DFT results

compound  system  method  remark  ¹⁷O QCC (C_Q) [MHz]
amorphous InGaZnO4 quenched at 3 K/ps  O atom (bonded to 2 In, 1 Ga and 1 Zn; 2.87 Å from the defect) (the higher in coupling of 2 such) at an O vacancy holding one H (charge +1; as H on metal; the missing O was bonded to 2 In and 1 Ga; nearest metals Ga at 1.9 Å, In at 2.0 Å, In at 2.4 Å, Ga at 3.3 Å and Zn at 3.4 Å)  LAK on r2SCAN geometries  such values missed their lab check; a learned potential made the glass; the sign means little, as η is near 1  2.24